DFT results

cubic SnTe, (001) surface plane, 12.6 Å thick film by HSEsol -> electron affinity 3.61 eV; vs measured: SnTe (cubic, Fm-3m): electron affinity 4.5 eV (298 K)
ordered Zn0.5Cd0.5Se (#156), substitutional gallium on the zinc site (site 1 of 2), site fraction 1/8 by r²SCAN -> lattice constant a 4.183 Å, lattice constant c 13.78 Å, mean distance from the doped site to its 4 nearest neighbours 2.576 Å, change in volume per atom 1.259 %
LiIr3 (#44), (100) surface plane, 5.3 Å thick film by PET-OMat-S (machine-learned potential) -> surface energy 2.58 J/m2
GeBi2Te4 (#160), ultrathin sheet, number of layers: 1 by HSE06 -> computed smallest direct gap 0.892 eV; vs measured: bulk GeBi2Te4 (R-3m): band gap 0.18 eV